{"formula": "Sr2Pd4As3", "sg": "I-4m2", "case": "+1% biaxial strain in the (001) plane", "xc": "vdW-DF3-opt1", "density of states within about 0.2 eV of the Fermi level [states/eV per atom]": 0.423, "energy relative to the unstrained cell [meV/atom]": 1.295, "mean in-plane stress, positive in tension [GPa]": 1.226}
{"formula": "SnIn4Ni3", "sg": "P4mm, tetragonal", "xc": "r²SCAN", "remark": "doubtful", "density of states within about 0.2 eV of the Fermi level [states/eV per atom]": 0.460}
{"formula": "Ir2Nb3Zr3", "sg": "Pmm2, orthorhombic", "case": "+1.12% shear, axes [100] and [001]", "xc": "SOGGA11", "density of states within about 0.2 eV of the Fermi level [states/eV per atom]": 0.863}
{"formula": "ErTi2Ga4", "sg": "I4/mmm", "xc": "MS-B86bl", "remark": "doubtful", "density of states within about 0.2 eV of the Fermi level [states/eV per atom]": 1.142, "spin polarisation near the Fermi level [%]": -36.57}
{"formula": "Ni3Pt2Fe2", "sg": "Cmmm, orthorhombic", "xc": "PBEsol", "density of states within about 0.2 eV of the Fermi level [states/eV per atom]": 1.215, "spin polarisation near the Fermi level [%]": -41.83, "largest spin moment on one atom [μB]": 2.564}
{"formula": "Sr2MnReO6", "sg": "Fm-3m", "case": "at 16 GPa", "xc": "LAK", "density of states within about 0.2 eV of the Fermi level [states/eV per atom]": 0.814, "spin polarisation near the Fermi level [%]": 51.03, "largest spin moment on one atom [μB]": 2.142}
{"formula": "AlHgCoRh", "sg": "F-43m, cubic", "case": "at the lattice parameters of RhCoZnAl", "xc": "PBEsol", "density of states within about 0.2 eV of the Fermi level [states/eV per atom]": 0.566, "mean Fermi velocity [10⁵ m/s]": 3.597, "shear modulus (Hill average) [GPa]": 71.77, "Young's modulus (Hill average) [GPa]": 201.8, "elastic constant C11 [GPa]": 404.8, "elastic constant C12 [GPa]": 332.9}
{"formula": "CuRh2Ti3", "sg": "P-3m1, trigonal", "xc": "PBEsol", "density of states within about 0.2 eV of the Fermi level [states/eV per atom]": 1.054}
{"formula": "Ag3Cl5", "sg": "C2/m, monoclinic", "case": "uniaxially strained by +1% along [010]", "xc": "PBEsol", "density of states within about 0.2 eV of the Fermi level [states/eV per atom]": 0.287, "energy relative to the unstrained cell [meV/atom]": 0.062, "uniaxial stress, positive in tension [GPa]": 0.219}
{"formula": "Ba2NiAl", "sg": "R3m", "case": "on the lattice of Ba2PtAl", "xc": "HISS", "density of states within about 0.2 eV of the Fermi level [states/eV per atom]": 0.939, "mean Fermi velocity [10⁵ m/s]": 3.242}
{"formula": "InPd5", "sg": "Cmmm, orthorhombic", "case": "+1.2% shear, axes [010] and [100]", "xc": "r²SCAN", "density of states within about 0.2 eV of the Fermi level [states/eV per atom]": 0.844, "energy relative to the unstrained cell [meV/atom]": 0.566, "shear stress [GPa]": 0.960}
{"formula": "B11 AuTi", "case": "uniaxially strained by -0.8% along [001]", "xc": "HSE06", "density of states within about 0.2 eV of the Fermi level [states/eV per atom]": 0.391, "mean Fermi velocity [10⁵ m/s]": 5.789}
{"formula": "TiWSr2O6", "sg": "C2/m, monoclinic", "xc": "r²SCAN", "density of states within about 0.2 eV of the Fermi level [states/eV per atom]": 0.283}
{"formula": "Pd2SrSi2", "sg": "P4/nmm, tetragonal", "xc": "LDA", "density of states within about 0.2 eV of the Fermi level [states/eV per atom]": 0.458}
{"formula": "SnZr3N", "sg": "Cmcm, orthorhombic", "xc": "N12", "density of states within about 0.2 eV of the Fermi level [states/eV per atom]": 0.464}
{"formula": "hcp elemental lithium", "sg": "P6_3/mmc, hexagonal", "xc": "PBEsol", "remark": "doubtful", "density of states within about 0.2 eV of the Fermi level [states/eV per atom]": 0.491, "transverse speed of sound in a polycrystal [km/s]": 3.172, "elastic Debye temperature [K]": 387.9, "observed": "Debye temperature = 355 K (hcp, calorimetric); Li (phase not stated): transverse speed of sound = 2820 m/s (83 K)"}